Calculated properties

compound  space group  case  method  remark  result
cubic ordered Ba0.5Sr0.25Ca0.25 (110)  F-43m  13.3 Å film  HSE06  doubtful: it includes the strain energy of another functional's geometry  surface energy 0.35 J/m²
PbFCl-type cerium(III) oxychloride  -  neutral V(O) defect, 24-atom cell  PBEsol  -  mean outward shift of the defect site's first shell of neighbours 0.047 Å; largest shift of a host atom 0.058 Å
orthorhombic NbTaGe  Pnma  -  PBEsol+DMFT  -  largest lasting moment of a d shell in the paramagnet 0.072 μB; largest instantaneous moment of a d shell 1.715 μB; mass enhancement of the quasiparticles 1.063
rhombohedral MoV4 (0001)  R-3m  17.4 Å film  PBEsol  -  surface energy 3.26 J/m²
tetragonal Au4NiY5 (110)  P4/mmm  9.9 Å film  HSE06  doubtful: it includes the strain energy of another functional's geometry  surface energy 1.02 J/m²
tetragonal Pd8Ir (001)  I4/mmm  7.7 Å film  r²SCAN  -  density of states within about 0.2 eV of the Fermi level 1.876 states/eV per atom
tetragonal Cr5V4 (110)  I4/mmm  6.1 Å film  PBEsol  -  work function 4.94 eV
TiPtTe4  P-3m1  -  HISS  -  density of states within about 0.4 eV of the Fermi level 0.238 states/eV per atom
trigonal AlSiO3  P-31m  -  AFQMC  -  cohesive energy 6.313 eV/atom
Ti2NSb  P63/mmc  -  HSE06  -  density of states within about 0.2 eV of the Fermi level 0.360 states/eV per atom
monoclinic Zn6Fe6Hf  C2/m  neutral V(Fe) defect (site 2 of 2), 26-atom cell, from the pure elements  HSE06  doubtful: it includes the strain energy of another functional's geometry  formation energy 0.72 eV
Fe2Ni3Al3  Amm2  -  r²SCAN  doubtful  shear modulus (Hill average) 87.37 GPa; Young's modulus (Hill average) 223.7 GPa; highest zone-centre vibration of the computed cell 384.9 cm⁻¹; orbital moment of the most magnetic element 0.034 μB; Poisson's ratio (Hill average) 0.280; longitudinal speed of sound in a polycrystal 6.635 km/s